Computed values

Q: What does HSE give for rhombohedral Cs₂AgF (R3̄m, rhombohedral)?
A: The calculated energy band gap is 1.3 eV.

Task: estimate the r²SCAN result for BaCuN (I4/mmm).
Answer: net magnetic moment μ 0.0 μB per atom